DFT results

crystal; functional; remark; log10 of the bimolecular rate constant in cm³/(molecule·s) at 100 °C (high-pressure limit); log10 of the bimolecular rate constant in cm³/(molecule·s) at 200 °C (high-pressure limit); log10 of the bimolecular rate constant in cm³/(molecule·s) at 300 °C (high-pressure limit); log10 of the bimolecular rate constant in cm³/(molecule·s) at 400 °C (high-pressure limit)
the gas-phase abstraction MoCl4 + CH3 → MoCl3 + CH3Cl; transition-state theory with Eckart tunneling on PBE0-D3(BJ)//ωB97X-D3(BJ); not checked against measurements; -15.8; -15.1; -14.6; -14.2